Calculated properties

amorphous TeO2, reaction Te-O + HF → Te-F + H-O of one molecule with one Te-O bond, at one 1.89 Å bond picked for a low transition state, with the attacked Te bonded to 4 O, and the leaving O to 2 Te at an angle of 107° to the bond, in the product / r²SCAN+rVV10 (remark: a learned potential made the glass) / attacked-Te Bader charge 2.43 e / q_Bader(leaving O) -1.26 e / Bader effective charge of the F atom originating from the molecule -0.74 e / net atomic charge of the transferred H from Bader analysis 0.66 e